First-principles data

Calculations on sodium titanium chloride (NaTiCl3) (Pnma) with r2SCAN+U+rVV10 yield a net magnetic moment μ of 0.40 μ_B/atom. Calculations on Eu3SiO (Pm-3m) with DFT-r2SCAN yield a net magnetic moment μ of 4.20 μ_B/atom. With DFT-r2SCAN, we obtain for calcium europium nitride (Ca2EuN2) (P-3m1) (remark: the magnetic order is undecided) a net magnetic moment μ of 1.40 μ_B/atom. Calculations on (Cl2O)2(Br2) (C2/m) with r2SCAN+D4 yield a net magnetic moment μ of 0.00 μ_B/atom. Calculations on Co3Be2P (P212121) with DFT-r2SCAN yield a net magnetic moment μ of 0.36 μ_B/atom. Calculations on KLu2AuO4 (P-3m1) with DFT-r2SCAN yield a net magnetic moment μ of 0.00 μ_B/atom. With HSEsol, we obtain for AgCuB2S4 (R3) a net magnetic moment μ of 0.00 μ_B/atom. With r2SCAN+U, we obtain for CaFe2O4 (P21/m) a net magnetic moment μ of 0.00 μ_B/atom. Calculations on cesium copper gold chloride (Cs2CuAuCl6) (I4/mmm) with HSEsol yield a net magnetic moment μ of 0.00 μ_B/atom. Calculations on the Mn-Os compound MnOs3 (P-6m2) with DFT-r2SCAN yield a net magnetic moment μ of 0.00 μ_B/atom. With r2SCAN+D3, we obtain for TiNF (Pmmn) a net magnetic moment μ of 0.00 μ_B/atom. Calculations on NpPd2Si2 (I4/mmm) with DFT-r2SCAN yield a net magnetic moment μ of 0.00 μ_B/atom. Calculations on copper palladium chromium sulfide (CuPdCr4S8) (F-43m) with DFT-r2SCAN yield a net magnetic moment μ of 0.67 μ_B/atom. Calculations on Fe5(PO4)3(OH) (P21) with r2SCAN+U (remark: the magnetic order is undecided) yield a net magnetic moment μ of 0.18 μ_B/atom. Calculations on Sr4PCl5 (Immm) with DFT-r2SCAN yield a net magnetic moment μ of 0.00 μ_B/atom. Calculations on Mn4SiO6 (I-4) with r2SCAN+U yield a net magnetic moment μ of 0.00 μ_B/atom. Calculations on V5B4S4 (Imm2) with DFT-PBE yield a net magnetic moment μ of 0.00 μ_B/atom. Calculations on manganese phosphide (Mn2P) (Pnma) with DFT-r2SCAN (remark: the magnetic order is undecided) yield a net magnetic moment μ of 1.70 μ_B/atom. With DFT-r2SCAN, we obtain for cesium tantalum oxide (Cs3TaO4) (I-42m) a net magnetic moment μ of 0.00 μ_B/atom. Calculations on sodium nickel scandium oxide (Na2NiScO4) (P-1) with r2SCAN+U yield a net magnetic moment μ of 0.00 μ_B/atom. Calculations on silver hafnium selenide (Ag2HfSe3) (C2/m) with r2SCAN+rVV10 yield a net magnetic moment μ of 0.00 μ_B/atom. Calculations on MnHgSn (P4/nmm) with DFT-r2SCAN (remark: the magnetic order is undecided) yield a net magnetic moment μ of 0.00 μ_B/atom. Calculations on ordered Cs0.5Rb0.5Te (P4/mmm) with DFT-r2SCAN yield a net magnetic moment μ of 0.00 μ_B/atom. Calculations on ZrInGeTe (P4/nmm) with DFT-r2SCAN yield a net magnetic moment μ of 0.00 μ_B/atom. With vdW-DF-cx, we obtain for YCl3 (P63/m) a net magnetic moment μ of 0.00 μ_B/atom. With r2SCAN+U, we obtain for V3O6(AsO4) (Pc) a net magnetic moment μ of 0.00 μ_B/atom. Calculations on AuCu3-type ScIn3 with DFT-PBE yield a net magnetic moment μ of 0.00 μ_B/atom. With r2SCAN+rVV10, we obtain for rubidium thallium scandium fluoride (RbTl2ScF6) (Fm-3m) a net magnetic moment μ of 0.00 μ_B/atom. With r2SCAN+rVV10, we obtain for CaSnO2(OH)2 (Fdd2) a net magnetic moment μ of 0.00 μ_B/atom. With DFT-r2SCAN, we obtain for Fe3Co4Si (P4/nmm) a net magnetic moment μ of 1.95 μ_B/atom. Calculations on Ta2MnFe (P4/mmm) with DFT-r2SCAN yield a net magnetic moment μ of 0.22 μ_B/atom. Calculations on barium indium telluride (BaIn2Te4) (I422) with DFT-r2SCAN yield a net magnetic moment μ of 0.00 μ_B/atom.